Calculated properties

## tetragonal indium aluminum antimonide In2AlSb3 (space group I-4m2), +1% biaxial strain in the (001) plane
rev-vdW-DF2 results
lowest ω_opt(Γ) (< 0 if imaginary): 44.93 cm^-1

## cubic magnesium zinc oxide Mg3ZnO4 (space group Pm-3m), +3.6% shear strain between [001] and [110]
DFT (PBE) results
lowest ω_opt(Γ) (< 0 if imaginary): 175.5 cm^-1
average ε∞: 3.731

## Bi2Ga2As3Br3, freestanding sheet
rVV10 results
lowest ω_opt(Γ) (< 0 if imaginary): 16.02 cm^-1

## tetragonal bismuth titanium aluminum oxide Bi3TiAl2O9 (space group P4/mmm)
SevenNet-l3i5 (machine-learned potential) results
lowest ω_opt(Γ) (< 0 if imaginary): -124.2 cm^-1

## trigonal aluminum gallium nitride AlGaN2 (space group P3m1), -3% biaxial strain in the (11-20) plane, other dimensions held
r2SCAN meta-GGA results
lowest ω_opt(Γ) (< 0 if imaginary): 187.0 cm^-1

## ZrTi3O8 (space group P2/m)
DFT-LDA results
lowest ω_opt(Γ) (< 0 if imaginary): -39.74 cm^-1
average ε∞: 7.251
long-wavelength refractive index n∞ averaged over polarisation directions: 2.693

## tetragonal tin titanium selenide SnTi3Se8 (space group P-4)
PET-MAD-S 1.6 (machine-learned potential) results
lowest ω_opt(Γ) (< 0 if imaginary): 40.77 cm^-1

## GaAl2Sb3 (space group I-4m2), +0.5% uniaxial strain along [001]
DFT (PBEsol) results
lowest ω_opt(Γ) (< 0 if imaginary): 53.16 cm^-1